{"formula": "rhombohedral RaLi4P2", "sg": "R-3m, no. 166", "xc": "r2SCAN+SOC", "valence-band spin splitting Δv [meV]": 0.00, "spin-splitting parameter α of the valence band [eV Å]": 0.00, "conduction-band spin splitting Δc [meV]": 0.00, "conduction-band spin-splitting coefficient α [eV Å]": 0.00}
{"formula": "B-type lutetium disilicate", "xc": "r2SCAN+SOC", "valence-band spin splitting Δv [meV]": 0.00, "spin-splitting parameter α of the valence band [eV Å]": 0.00, "conduction-band spin splitting Δc [meV]": 0.00, "conduction-band spin-splitting coefficient α [eV Å]": 0.00}
{"formula": "monoclinic SnCa5Se6", "sg": "C2/m, no. 12", "xc": "r2SCAN+SOC", "valence-band spin splitting Δv [meV]": 0.00, "spin-splitting parameter α of the valence band [eV Å]": 0.00, "conduction-band spin splitting Δc [meV]": 0.00, "conduction-band spin-splitting coefficient α [eV Å]": 0.00}
{"formula": "Sr2CeCu2Se5", "sg": "C2/m", "xc": "r2SCAN+SOC", "valence-band spin splitting Δv [meV]": 0.00, "spin-splitting parameter α of the valence band [eV Å]": 0.00, "conduction-band spin splitting Δc [meV]": 0.00, "conduction-band spin-splitting coefficient α [eV Å]": 0.00}
{"formula": "rhombohedral Sc3O7As", "sg": "R3m, no. 160", "xc": "r2SCAN+SOC", "valence-band spin splitting Δv [meV]": 4, "conduction-band spin splitting Δc [meV]": 0.00}
{"formula": "rhombohedral Mg3K2RbH9", "sg": "R-3m, no. 166", "xc": "r2SCAN+SOC", "valence-band spin splitting Δv [meV]": 0.00, "spin-splitting parameter α of the valence band [eV Å]": 0.00, "conduction-band spin splitting Δc [meV]": 0.00, "conduction-band spin-splitting coefficient α [eV Å]": 0.00}
{"formula": "tetragonal SnAg2F6", "sg": "P4_2/mnm, no. 136", "xc": "r2SCAN+SOC", "valence-band spin splitting Δv [meV]": 0.00, "spin-splitting parameter α of the valence band [eV Å]": 0.00, "conduction-band spin splitting Δc [meV]": 0.00, "conduction-band spin-splitting coefficient α [eV Å]": 0.00}
{"formula": "ScIn2F5", "sg": "C2/c", "xc": "r2SCAN+SOC", "valence-band spin splitting Δv [meV]": 0.00, "spin-splitting parameter α of the valence band [eV Å]": 0.00, "conduction-band spin splitting Δc [meV]": 0.00, "conduction-band spin-splitting coefficient α [eV Å]": 0.00}
{"formula": "orthorhombic In4S3", "sg": "Pnnm, no. 58", "xc": "r2SCAN+SOC", "valence-band spin splitting Δv [meV]": 0.00, "spin-splitting parameter α of the valence band [eV Å]": 0.00, "conduction-band spin splitting Δc [meV]": 0.00, "conduction-band spin-splitting coefficient α [eV Å]": 0.00}
{"formula": "tetragonal TiRb2CsF7", "sg": "P4/mbm, no. 127", "xc": "r2SCAN+SOC", "valence-band spin splitting Δv [meV]": 0.00, "spin-splitting parameter α of the valence band [eV Å]": 0.00, "conduction-band spin splitting Δc [meV]": 0.00, "conduction-band spin-splitting coefficient α [eV Å]": 0.00}
{"formula": "monoclinic Al2Te2BrCl", "sg": "Cm, no. 8", "xc": "r2SCAN+SOC", "valence-band spin splitting Δv [meV]": 0.00, "spin-splitting parameter α of the valence band [eV Å]": 0.09, "conduction-band spin splitting Δc [meV]": 0.00}
{"formula": "monoclinic C8H5F2N3S", "sg": "P2_1/c, no. 14", "xc": "r2SCAN+SOC", "valence-band spin splitting Δv [meV]": 0.00, "spin-splitting parameter α of the valence band [eV Å]": 0.00, "conduction-band spin splitting Δc [meV]": 0.00, "conduction-band spin-splitting coefficient α [eV Å]": 0.00}
{"formula": "tetragonal Cs2CeAs2O8", "sg": "I4_1/amd, no. 141", "xc": "r2SCAN+SOC", "valence-band spin splitting Δv [meV]": 0.00, "spin-splitting parameter α of the valence band [eV Å]": 0.00, "conduction-band spin splitting Δc [meV]": 0.00, "conduction-band spin-splitting coefficient α [eV Å]": 0.00}
{"formula": "Ba4OF6", "sg": "P63mc", "xc": "r2SCAN+SOC", "valence-band spin splitting Δv [meV]": 0.00, "conduction-band spin splitting Δc [meV]": 0.00}
{"formula": "orthorhombic Th2Cu3K3S7", "sg": "Cmcm, no. 63", "xc": "r2SCAN+SOC", "valence-band spin splitting Δv [meV]": 0.00, "spin-splitting parameter α of the valence band [eV Å]": 0.00, "conduction-band spin splitting Δc [meV]": 0.00, "conduction-band spin-splitting coefficient α [eV Å]": 0.00}
{"formula": "KYO2", "sg": "R-3m", "xc": "r2SCAN+SOC", "valence-band spin splitting Δv [meV]": 0.00, "spin-splitting parameter α of the valence band [eV Å]": 0.00, "conduction-band spin splitting Δc [meV]": 0.00, "conduction-band spin-splitting coefficient α [eV Å]": 0.00}
{"formula": "tetragonal aluminum monophosphide (AlP)", "sg": "P4_2/mnm, no. 136", "xc": "r2SCAN+SOC", "valence-band spin splitting Δv [meV]": 0.00, "spin-splitting parameter α of the valence band [eV Å]": 0.00, "conduction-band spin splitting Δc [meV]": 0.00, "conduction-band spin-splitting coefficient α [eV Å]": 0.00}
{"formula": "orthorhombic Ca5Sb4", "sg": "Cmce, no. 64", "xc": "r2SCAN+SOC", "valence-band spin splitting Δv [meV]": 0.00, "spin-splitting parameter α of the valence band [eV Å]": 0.00, "conduction-band spin splitting Δc [meV]": 0.00, "conduction-band spin-splitting coefficient α [eV Å]": 0.00}
{"formula": "Na4TlF5", "sg": "C2/m", "xc": "r2SCAN+SOC", "valence-band spin splitting Δv [meV]": 0.00, "spin-splitting parameter α of the valence band [eV Å]": 0.00, "conduction-band spin splitting Δc [meV]": 0.00, "conduction-band spin-splitting coefficient α [eV Å]": 0.00}
{"formula": "triclinic C18H17Cl2NO5", "sg": "P1, no. 1", "xc": "r2SCAN+SOC", "valence-band spin splitting Δv [meV]": 0.00, "conduction-band spin splitting Δc [meV]": 0.00}
{"formula": "monoclinic Sr2HgB2O6", "sg": "C2/m, no. 12", "xc": "r2SCAN+SOC", "valence-band spin splitting Δv [meV]": 0.00, "spin-splitting parameter α of the valence band [eV Å]": 0.00, "conduction-band spin splitting Δc [meV]": 0.00, "conduction-band spin-splitting coefficient α [eV Å]": 0.00}
{"formula": "monoclinic Sc2TlK3O6", "sg": "C2/m, no. 12", "xc": "r2SCAN+SOC", "valence-band spin splitting Δv [meV]": 0.00, "spin-splitting parameter α of the valence band [eV Å]": 0.00, "conduction-band spin splitting Δc [meV]": 0.00, "conduction-band spin-splitting coefficient α [eV Å]": 0.00}
{"formula": "monoclinic C6H6N4O4", "sg": "Cc, no. 9", "xc": "r2SCAN+SOC", "valence-band spin splitting Δv [meV]": 1, "conduction-band spin splitting Δc [meV]": 0.00}
{"formula": "monoclinic RuNaRbO3", "sg": "C2/c, no. 15", "xc": "r2SCAN+SOC", "valence-band spin splitting Δv [meV]": 0.00, "spin-splitting parameter α of the valence band [eV Å]": 0.00, "conduction-band spin splitting Δc [meV]": 0.00, "conduction-band spin-splitting coefficient α [eV Å]": 0.00}
{"formula": "Sr2SiS4", "sg": "Pnma", "xc": "r2SCAN+SOC", "valence-band spin splitting Δv [meV]": 0.00, "spin-splitting parameter α of the valence band [eV Å]": 0.00, "conduction-band spin splitting Δc [meV]": 0.00, "conduction-band spin-splitting coefficient α [eV Å]": 0.00}
{"formula": "trigonal ScAg2Cs3Cl8", "sg": "P-3m1, no. 164", "xc": "r2SCAN+SOC", "valence-band spin splitting Δv [meV]": 0.00, "spin-splitting parameter α of the valence band [eV Å]": 0.00, "conduction-band spin splitting Δc [meV]": 0.00, "conduction-band spin-splitting coefficient α [eV Å]": 0.00}
{"formula": "C41H35FeNP2", "sg": "P1", "xc": "r2SCAN+SOC", "valence-band spin splitting Δv [meV]": 0.00, "conduction-band spin splitting Δc [meV]": 4}
{"formula": "monoclinic AlSr2GeAs", "sg": "P2_1/m, no. 11", "xc": "r2SCAN+SOC", "valence-band spin splitting Δv [meV]": 0.00, "spin-splitting parameter α of the valence band [eV Å]": 0.00, "conduction-band spin splitting Δc [meV]": 0.00, "conduction-band spin-splitting coefficient α [eV Å]": 0.00}
{"formula": "rhombohedral IrNb3P6O24", "sg": "R3, no. 146", "xc": "r2SCAN+SOC", "valence-band spin splitting Δv [meV]": 22, "spin-splitting parameter α of the valence band [eV Å]": 0.09, "conduction-band spin splitting Δc [meV]": 4, "conduction-band spin-splitting coefficient α [eV Å]": 0.06}
{"formula": "orthorhombic GaZnFrF6", "sg": "Imma, no. 74", "xc": "r2SCAN+SOC", "valence-band spin splitting Δv [meV]": 0.00, "spin-splitting parameter α of the valence band [eV Å]": 0.00, "conduction-band spin splitting Δc [meV]": 0.00, "conduction-band spin-splitting coefficient α [eV Å]": 0.00}
{"formula": "Bi2BrF5", "sg": "Immm", "xc": "r2SCAN+SOC", "valence-band spin splitting Δv [meV]": 0.00, "spin-splitting parameter α of the valence band [eV Å]": 0.00, "conduction-band spin splitting Δc [meV]": 0.00, "conduction-band spin-splitting coefficient α [eV Å]": 0.00}
{"formula": "trigonal Al3YCl12", "sg": "P3_112, no. 151", "xc": "r2SCAN+SOC", "valence-band spin splitting Δv [meV]": 7, "spin-splitting parameter α of the valence band [eV Å]": 0.06, "conduction-band spin splitting Δc [meV]": 0.00}